Within r2SCAN, C16 Al2Cu (remark: not checked against measurements) is found to have an open-sheet share of the Fermi surface area of 91 %, a closed electron pockets, proportion of FS area of 5 % and a contribution of closed hole sheets to the total Fermi surface area of 4 %.
Interstitial Fe in wurtzite GaN (space group P63mc) (charge +3, spin 5/2, about C3v symmetry, nucleus: N with 1 Fe at 1.94 Å and 4 Ga at 2.05 to 2.15 Å, 1.94 Å from the atom with the most spin, mean of 3 alike) was studied in HSE06, where its ¹⁴N isotropic hyperfine coupling constant equals 5.46 MHz, its ¹⁴N dipolar HFCC A_dip (A∥ = A_iso + 2A_dip) equals -0.26 MHz, its C_Q(¹⁴N) equals 0.24 MHz, its asymmetry of the EFG tensor equals 0.12, its Voronoi spin population of the atom equals 0.243 electrons and its integrated s spin density inside the atomic PAW sphere equals 0.012 electrons.
Within a collision-limit estimate on r2SCAN-D4//PBE0-D3(BJ) with Lindemann falloff, the gas-phase reaction BH2N(CH3)2 → BH2N(CH2)(CH3) + H (remark: not checked against measurements) is found to have a common logarithm of an upper bound to k in s⁻¹ at 300 °C, N2 bath gas at 100 Pa of -16.3.
Ru on the In site in zinc blende InSb (space group F-43m) (with the pure elements as reservoirs) was studied in rev-vdW-DF2 with HSE06 band edges (remark: an unsure finite-size correction; not checked against measurements), where its E_form (E_F at midgap) equals 1.76 eV and its thermodynamically stable charge state at E_F = E_VBM + E_g/2 equals 1 e.
P_i diffusion in NiSi (space group Pnma) (at rest P takes a site of Ni and pushes that atom out, in the fastest direction, along [010]) was studied in RPBE + harmonic transition-state theory on rescaled r2SCAN geometries and vibrations (remark: not checked against measurements; one saddle of the network is mostly a move of host atoms, with an assumed prefactor; most of the impurity would be trapped at vacancies, so a measured diffusivity would be lower; reaching this path from the most stable site may cost more), where its log10 of the diffusion coefficient in m²/s at 100 °C equals -26.5, its log10 of the diffusion coefficient in m²/s at 400 °C equals -17.7, its log10 of the diffusion coefficient in m²/s at 800 °C equals -13.5, its activation energy for diffusion from the Arrhenius slope at 400 °C equals 1.49 eV and its log10 of the diffusion pre-exponential factor D_0 (m²/s) at 400 °C equals -6.6.
Within LDA + Kubo-Greenwood on PBEsol geometries, calcium atoms randomly occupying silicon lattice sites in CaSi2 (space group R-3m) (6.1 per 100 lattice sites, or 9% of the Si sites, atoms at rest, averaged over directions) (remark: not checked against measurements; the true value may be far higher, owing to localization; the lattice partly rebuilt itself on relaxing; a cell changed shape, which a film might not allow) is found to have an electrical resistivity in the T → 0 limit of 385 μΩ cm and a ρ_res/c (c = defect concentration) of 64 μΩ cm per % of sites.
Within r2SCAN, a freestanding 1.24 nm thick membrane with (111) surface orientation, made of Cu (space group Fm-3m) (6 atomic layers, with 9 F atoms/nm² adsorbed in an ordered layer on the top face) is found to have a vertical distance of fluorine above the slab's uppermost atom of 1.33 Å and a minimum distance between adsorbed F and its nearest Cu neighbor of 1.95 Å.
Within r2SCAN+rVV10, a C atom (bonded to 3 H and C; C-C 1.53 Å) of intact adsorbed AlEt3 on clean Ru(0001) surface (coverage 0.99 per nm²) (remark: partly dissociated, with a bond stretched by over 18%) is found to have a minimum bond distance r_min(C–H) of 1.09 Å, a longest C–H bond of 1.10 Å and a height above the topmost non-hydrogen atom of the adsorbate-free surface of 3.9 Å.
Within HSE06 on r2SCAN geometries, an In atom (bonded to 5 O; 3.94 Å from the defect) at an O vacancy (charge +2; the missing O was bonded to 1 In and 3 Zn; nearest metals Zn at 2.0 Å, Zn at 2.0 Å, Zn at 2.3 Å, In at 2.7 Å and In at 3.3 Å) in amorphous In-Zn oxide (In:Zn = 2:1) (remark: such values missed their lab check, which had only other elements; a learned potential made the glass) is found to have a ¹¹⁵In quadrupolar coupling constant C_Q of -287 MHz.
Within rev-vdW-DF2, the reaction AlCl2I* → AlClI* + Cl* on Al/Rh-terminated RhAl(110) (remark: this method missed its lab check; a pose with a barely broken bond is lower; the saddle has no imaginary mode on a rigid slab; the top lies below the separated reactants or products) is found to have an energy barrier for the surface reaction from the adsorbed initial state of 0.02 eV.
Within HSE06 (partly with r2SCAN force constants) + T-matrix and Boltzmann transport, V_C in 3C-SiC (space group F-43m) (charge +2, no free-carrier scattering) (remark: the same calculation in r2SCAN missed its lab check on dopants that give free carriers; the defect's scattering is probably a little low; may not be converged in the phonon mesh; from a small supercell, whose images affect the defect strongly; a lower structure may have been missed; this charge state may not be the stable one) is found to have a defect density threshold for 10% suppression of κ_ph at T = 300 K of 3.1e+18 cm^-3 and a defect density threshold for 50% suppression of κ_ph at T = 300 K of 6.3e+19 cm^-3.
Within r2SCAN, a Zn atom (neighbours O at 1.87, 1.91 and 1.97 Å; nearest metal Ga at 2.88 Å; 2.3 Å from the defect) at an O vacancy (charge +2; the missing O was bonded to 1 Ga and 3 Zn; nearest metals Zn at 2.1 Å, Zn at 2.2 Å, Zn at 2.3 Å, Ga at 2.4 Å and Zn at 3.5 Å) in a-Ga-Zn-O (cation ratio Ga:Zn = 1:5) (remark: not checked against measurements; a learned potential made the glass; includes a lasting rearrangement of the glass; without the cell's charged background, about 0.2 eV higher per unit of positive charge; with the core hole its sign may differ) is found to have an initial-state ΔBE(Zn 1s) vs. the Zn mean in the defect-free film of 1.08 eV and a ΔE_B(Zn 1s, initial state) with respect to the same site in the defect-free cell of 1.24 eV.
aqueous-phase rupture of the Si–O linkage by the HF/H3O⁺ pair in tin silicate modeled as the cluster Si(OH)3-OSn(OH)3 (3 further explicit waters, etchant at 1 mol/L, its parts already together, associative path) was studied in ωB97M-V/SMD//B3LYP-D4 (remark: this method missed its lab check; includes the metal's uptake of water; the metal may hold too few waters; forms with a further bridge, which can be much lower, were left out), where its G_rel of the product complex (25 °C, reference: infinitely separated reactants) equals -65.2 kJ/mol.
the first transition state in the aqueous oxidation of the Si-Si bond of Si(SiH3)(CH3)(OH)-SiH3 (a cluster model of silicon with carbon) by peracetic acid (3 further explicit waters, etchant at 1 mol/L, multistep oxidation; at this point: Si-O forms) was studied in B3LYP-D4/C-PCM, where its Si(central)–Si(leaving) bond length equals 2.401 Å, its abs(ν_imag) equals 84 1/cm, its length of the forming Si–O bond equals 2.167 Å and its forming bond–leaving group bond angle equals 164 °.
Al(CH3CH(CH2)CH3)F2 on the Al/Ir-terminated IrAl(110) surface was studied in optB88-vdW//rev-vdW-DF2 (remark: the same calculation in rev-vdW-DF2 missed its lab check), where its adsorption energy (negative values indicate binding) equals -2.35 eV and its E_form using solid Al and CH4, HF and H2 gases as references equals -2.77 eV.
the gas-phase reaction SbH2(OtBu) → SbH2(OH) + Me2C=CH2 was studied in r2SCAN-D4//PBE0-D3(BJ) (remark: not checked against measurements), where its ΔH^‡(298 K), single step equals 205.4 kJ/mol.
An interstitial C atom in Al7BN8 (space group Cm) (an ordered alloy, in the growth that favours it most, with chemical potentials relative to the elements of 0 eV for C) was studied in r2SCAN with HSE06 band edges (remark: a lower state may be missing; an unsure finite-size correction; not checked against measurements), where its defect formation energy at the valence band maximum (q = +4) equals -3.51 eV and its defect formation energy at the valence band maximum (q = +3) equals -1.78 eV.
the dissociation of adsorbed Ni(CH2CHCH2)(CH2CHCH) into adsorbed Ni(CH2CHCH2) and CH2CHCH on the Si-terminated NiSi2(111) surface was studied in rev-vdW-DF2 (remark: this method missed its lab check), where its energy barrier for the surface reaction from the adsorbed initial state equals 0.20 eV.
Within HSE06, a vacancy of La next to a vacancy of O in rhombohedral LaAlO3 (space group R-3c) (in its lowest form at each charge) (remark: rough, as the host's stress is far from linear; the supercell may bias an open shell's anisotropy; not checked against measurements) is found to have a defect level E(0/-1) − E_v, hydrostatic strain with ΔV/V₀ = -1.5% of 0.513 eV and a thermodynamic transition level ε(0/-1) relative to the valence band maximum under +2% biaxial strain in the (001) plane of 0.505 eV.
Within HSE06, the complex formed by an In vacancy defect and Zn on the In site in cubic In2O3 (charge -1, spin 1/2, on the In site with 6 O at a mean 2.18 Å and the In site with 6 O at a mean 2.19 Å, about C1 symmetry, nucleus: O with 1 O at 1.31 Å and 1 In at 2.47 Å, with the most spin) is found to have a ¹⁷O HFC principal value A_ii (lowest in magnitude) of 41.9 MHz, an oxygen-17 hyperfine interaction tensor eigenvalue with the middle absolute value of 46.7 MHz, a principal component of A(¹⁷O) with the largest absolute value of -240 MHz and a core correction A_1c to the ¹⁷O Fermi-contact hyperfine coupling of 79.4 MHz.
A C atom (in C6H8Ru; bonded to 2 H and 2 C; one of 2 alike) of reacted (benzene)(1,3-cyclohexadiene)ruthenium (split into C6H8Ru (on Mo and O) and C6H6 (with no bond to the surface)) on Mo(110) surface with a 1/2 ML (2×1) oxygen overlayer in threefold sites (coverage 0.89 per nm²) was studied in RPBE ΔSCF on r2SCAN+rVV10 geometries (remark: not checked against measurements; other products may be lower), where its core-level C 1s binding-energy shift (relative to C bonded to 2 H and 2 C in gaseous Ru(C6H6)(chd), after adding the adsorbate-free surface's work function) equals 0.00 eV.
Within r2SCAN, Al2Ba (space group Fd-3m) (r2SCAN structure) is found to have a v_F (Fermi-surface average) of 7.28 ×10⁵ m/s.
Within transition-state theory on r2SCAN+rVV10 (no better than guessing on published processes), the initial uptake of (2,4-dimethylpentadienyl)(ethylcyclopentadienyl)ruthenium after the inhibitor aniline (100 Pa; a layer with a one-molecule gap in each cell wherever it stays) on bare (100) face of TiN vs. amorphous SiO2 with 4.1 OH per nm² (precursor at 10 Pa) (remark: this method missed its lab check on sticking probabilities; first steps on ideal surfaces, not a film's selectivity; one patch of a glass that a learned potential made; the limits are for a further step that takes 1 s or no time; the slab has a lower form; this approach missed its lab check on selectivity; uptake on SiO2 is rough; uptake on TiN(100) is rough) is found to have a lower-bound log₁₀ uptake-rate ratio, TiN(100)/SiO2, at 150 °C of -48.5 and an upper limit of lg(R_TiN(100)/R_SiO2) at T = 150 °C of -40.7.
Within scalar-relativistic LDA, the Fe + Ba system (two neutral atoms in free space) (lowest electronic state found, relative to the separate atoms) (remark: not checked against measurements) is found to have a V(r = 0.7 Å) of 660.4 eV, a V(r = 0.8 Å) of 395.6 eV, a V(r = 0.9 Å) of 234.8 eV, a V(r = 1 Å) of 139.9 eV, a V(r = 1.1 Å) of 84.25 eV and a V(r = 1.2 Å) of 50.76 eV.
An O atom (bonded to 3 Ga; 2.40 Å from the defect) at an O vacancy (charge +2; the missing O was bonded to 3 Ga and 1 Zn; nearest metals Ga at 1.9 Å, Zn at 2.4 Å, Ga at 2.4 Å, Ga at 2.5 Å and Ga at 3.2 Å) in a-Ga-Zn-O (cation ratio Ga:Zn = 5:1) was studied in LAK on r2SCAN geometries (remark: such values missed their lab check; a learned potential made the glass), where its ¹⁷O quadrupole coupling C_Q (eQV_zz/h) equals 6.13 MHz.
the reaction Rh(cyclo[CH2CH2CHCHCH2CHCHCH])(acac)* → Rh(acac)* + cyclo[CH2CH2CHCHCH2CHCHCH]* on Rh(211) (acac: acetylacetonate) was studied in RPBE//rev-vdW-DF2, where its energy barrier for the surface reaction from the adsorbed initial state equals 0.46 eV.
gaseous Sn(OH)2 (name: dihydroxotin) was studied in ωB97M-V//ωB97X-D3(BJ), where its Sn 5p component of the MO hosting the attached electron after geometry relaxation of the anion equals 90 %, its O 2p component of the MO hosting the attached electron after geometry relaxation of the anion equals 7 % and its √⟨r²⟩ of the excess-electron orbital at the anion's equilibrium structure equals 2.2 Å.
Undissociated screw dislocation with interstitial H at its core, in Ge (space group Fd-3m) (Burgers vector 1/2⟨110⟩, line along ⟨110⟩, core structure: glide set, reconstructed with a double period, one defect per 16.1 Å of line) was studied in r2SCAN (remark: this method missed its lab check in Si; the clean dislocation would itself be charged), where its E_bind to the dislocation, positive when bound, E_F at 48% of E_g from the valence band maximum, q_core = 0 and q_bulk = +1 equals 0.86 eV.
Within r2SCAN+rVV10, Zn-W co-doped m-ZrO2 (P21/c), 3.12 cat% Zn and 3.12 cat% W (stress-free, one quasi-random Zr30ZnWO64 cell) is found to have a Q_Bader(Zn), mean of 1.42 e, a Q_Bader(Zr), mean of 2.68 e, a Q_Bader(W), mean of 3.13 e and a Q_Bader(O), mean of -1.33 e.
Within ωB97M-V//ωB97X-D3(BJ), the gas-phase ion-pair formation e⁻ + TaO(OMe)3 → TaO(OMe)2⁺ + OCH3⁻ + e⁻ (remark: not checked against measurements) is found to have a reaction threshold energy from thermochemistry at 0 K of 10.75 eV.
Within r2SCAN-D4//ωB97X-D3(BJ), gaseous CF3CHFCF3 (name: 1,1,1,2,3,3,3-heptafluoropropane) (remark: this method's mean absolute error is over its lab check's limit) is found to have a vertical ionization energy of 12.66 eV.
the second intermediate in the aqueous cleavage of the Si-Si bond of SiH3-SiH3 (a cluster model of silicon) by water (helped by NH3) (3 further explicit waters, etchant at 1 mol/L, associative path; at this point: with the bond broken and a new group on the center) was studied in B3LYP-D4/C-PCM, where its Si(central)–Si(leaving) bond length equals 4.257 Å, its length of the new Si-O bond equals 1.660 Å and its angle between the newly bound group and the leaving group at the reaction center equals 41 °.